- (101)-oriented alpha-cristobalite SiO2 with 4.9 Q3 Si-OH surface sites per nm², band of the bend of CH bonded to two C (mixed with the C-C stretch of CH bonded to two C; the highest in wavenumber of 7 such; one mode per cell) at the reacting site after the step O-H* + SiPh(OMe)3 → O-SiPh(OMe)2* + MeOH, A_cell = 1.6 nm²: r2SCAN+rVV10 (remark: such values missed their lab check in r2SCAN+rVV10; the product may have lower forms) harmonic vibrational frequency 1458 cm⁻¹
- Si(100)-(2×1), with one NH2 and one H on each dimer, and every NH2 on the same side of the row, band of the scissor of NH2 bonded to Si (2 modes per cell) at the reacting site after the step N-H* + HfCl4 → N-HfCl3* + HCl, 1.2 nm² cell: rev-vdW-DF2 (remark: the product may have lower forms) intensity-weighted harmonic frequency ΣI_iω_i/ΣI_i 1524 cm⁻¹
- monoclinic HfO2 [P2_1/c], complex of a magnesium dopant on a hafnium site and the hydrogen interstitial (Mg_Hf–H_i), charge -1, C1 symmetry, local vibrational mode: the 2nd highest of 3, a bend or wag of H across its bond to O: PBEsol at r2SCAN's lattice harmonic frequency 1213 cm⁻¹